With PET-OMat-S (machine-learned potential), we obtain for AuNiO₂ (P4̄m2) a single-crystal elastic constant C44 of 8.49 GPa, a polycrystalline Poisson's ratio ν (Hill average) of 0.412, a longitudinal sound velocity vl (polycrystalline) of 3.678 km/s, a transverse elastic wave velocity in the polycrystal of 1.426 km/s and a Debye temperature from elastic constants of 205.0 K.
Calculations on Li2TaNbO6 (R3) with HSE06@PBE yield a calculated E_gap of 6.04 eV.
Calculations on Ge₂HfTiO₆ (Fm3̄m) with r2SCAN yield an electron effective mass m* of 0.29 m_e.
Calculations on NbW₃CrN₅ (P3m1) ((0001) in-plane biaxial strain of -1.5%, no out-of-plane cell relaxation) with PBEsol yield a net spin moment of 0.04 Bohr magnetons per atom.
With SevenNet-l3i5 (machine-learned potential), we obtain for SnSiO₄ (C2) a ΔEf of -2.02 eV/atom.
With PET-MAD-S 1.6 (machine-learned potential), we obtain for GeHgTe₂ (R3̄m) a single-crystal elastic constant C44 of 9.49 GPa, a polycrystalline Poisson's ratio ν (Hill average) of 0.359, a longitudinal sound velocity vl (polycrystalline) of 2.957 km/s, a transverse elastic wave velocity in the polycrystal of 1.388 km/s and a Debye temperature from elastic constants of 154.0 K.
With PET-OMat-S (machine-learned potential), we obtain for Pt₂GeSi (P2₁) a VRH shear modulus G of 43.06 GPa, an E_Hill of 114.5 GPa, a polycrystalline Poisson's ratio ν (Hill average) of 0.330, a longitudinal sound velocity vl (polycrystalline) of 3.727 km/s, a transverse elastic wave velocity in the polycrystal of 1.879 km/s and a Debye temperature from elastic constants of 245.4 K.
With revPBE, we obtain for a freestanding sheet of SbAsN₂ an E_vac − E_CBM of 2.87 eV.
With PET-OMAD-S (machine-learned potential), we obtain for AgSnAs (P4₂/mmc) an average volume per atom of 25.3 A^3/atom.
Calculations on Al₃BN₄ (Pm) (at 2 gigapascals) with PBE yield an average volume per atom of 9.4 A^3/atom.
Calculations on GaAlO₃ (R3c) with PBE+D3 yield an electron effective mass m* of 0.32 m_e.
With LDA, we obtain for Pt₃IrGe₂Si₂ (Pm) a calculated E_gap of 0.00 eV.